Calculated properties

(110)-oriented aluminum with 1.1 × 10¹⁴ bromine atoms/cm² added to its bare surface, recoil ejection of AlBr from the surface, center-of-mass impulse on AlBr along the outward normal, with its Al atom 2.32 Å below the highest atom and 7 Al-Al bonds to the substrate, cell area 0.90 nm², T = 0 K | r2SCAN molecular dynamics (remark: not checked against measurements) | estimated outward kinetic energy of the ejected AlBr after a recoil of 2.765 eV 0.08 eV | estimated outward kinetic energy of the ejected AlBr after a recoil of 2.995 eV 0.28 eV | estimated outward kinetic energy of the ejected AlBr after a recoil of 3.736 eV 0.98 eV